Calculated properties

MnFe$_{2}$PtPd$_{2}$ in No. 12 by PET-OMat-S (machine-learned potential) -> formation energy from the elements -0.2 eV per atom
MnNiSn in No. 63 by PET-OMat-S (machine-learned potential) -> formation energy from the elements -0.1 eV per atom
HfTaMoS$_{6}$ in No. 146 by LDA (remark: doubtful) -> formation energy from the elements -1.2 eV per atom
Eu$_{2}$CuAu$_{3}$Pb$_{4}$ in No. 21 by PET-OMat-S (machine-learned potential) (remark: doubtful: it relaxed to a cell whose proportions differ from the given one's by over 8%) -> formation energy from the elements -0.2 eV per atom
BeAu$_{2}$GeO$_{4}$ in No. 82 by LDA (remark: doubtful: it includes the strain energy of another functional's geometry) -> formation energy from the elements -1.2 eV per atom
Rb$_{2}$SrCdBi$_{2}$ in No. 115 by r2SCAN -> formation energy from the elements -0.7 eV per atom
CdGeAl2O5 in P3m1 by r2SCAN+rVV10 -> formation energy from the elements -2.1 eV per atom
HfNbCSn in P-3m1 by r2SCAN -> formation energy from the elements -0.7 eV per atom
Ta4Zr3W in P4/mmm by PBEsol -> formation energy from the elements 0.1 eV per atom
In3Bi3Te5Se in Cm by HSE06 -> formation energy from the elements -0.3 eV per atom
Ir$_{8}$CuAg in No. 83 by MACE-MPA-0 (machine-learned potential) -> formation energy from the elements 0.2 eV per atom
CCl$_{3}$F$_{3}$Si in No. 12 by HSE06+D3(BJ) (remark: doubtful: it includes the strain energy of another functional's geometry) -> formation energy from the elements -1.5 eV per atom